GGA-PBEsol predicts that the neutral O vacancy (VO) (2-fold site) in BaZnCr₂O₈ (R3̄) (simulation box of 36 atoms) has a net spin moment of the cell of 2 μB and a largest spin moment on one atom of 0.847 μB.
HSE predicts that the neutral P vacancy (VP) (site 3 of 8) in In₂Ga₅AlP₈ (P3m1) (simulation box of 48 atoms) has a net spin moment of the cell of 1 μB and a largest spin moment on one atom of 0.168 μB.
PBEsol+D3 predicts that Cl substituting for S (site 7 of 7) in Mg3Pb5S7Se (Cm) (1 in 21) (remark: doubtful) has a net spin moment of the cell of 0.069 μB and a largest spin moment on one atom of 0.005 μB.
AM05+U predicts that a Ce atom occupying a Sr lattice site (CeSr) in cubic SrTiO₃ (Pm3̄m) (12.5% Ce-doped) (remark: doubtful: the moment doesn't fit the electron count, so bands are partly filled on this k-mesh) has a net spin moment of the cell of 0.799 μB and a largest spin moment on one atom of 0.984 μB.